Computed values

| compound | case | theory | remark | net Cu growth per cycle (200 °C) [atoms/nm²] | net Cu growth per cycle (300 °C) [atoms/nm²] |
|---|---|---|---|---|---|
| thermal ALD of Cu on Cu(111) from [Cu(iPr-amd)]2, then O3, then H2 | doses: 10 Pa for 2 s then 100 Pa for 10 s then 100 Pa for 10 s, with 5 s purges, iPr-amd: N,N'-diisopropylacetamidinate | a mean-field microkinetic model on rev-vdW-DF2 (worse than guessing on published processes) | this model missed its lab check; the precursor already loosens a ligand as it lands; the model has no sink for the precursor's carbon, so any that stays limits growth; saturation is unsure, as dense layers rebuild the surface; unlimited, CVD-like growth from an endless supply of gas | 250 | 4300 |